Calculated properties

At the rev-vdW-DF2 level, the band of the Si-O stretch of OH bonded to Si (mixed with the bend of OH bonded to Si; motion of the slab's own bonds; the higher in wavenumber of 2 such; one mode per cell) at the reacting site before the step O-H* + O-Hf(NEtMe)3* → (O)2Hf(NEtMe)2* + HNEtMe (earlier: Hf(NEtMe)4 binds at O-H and loses NEtMe as HNEtMe) on amorphous SiO2 with 4.1 OH per nm² (1.5 nm² cell) (remark: one small patch, and a learned potential made the glass) shows a mean length of the stretching bonds of 1.614 Å.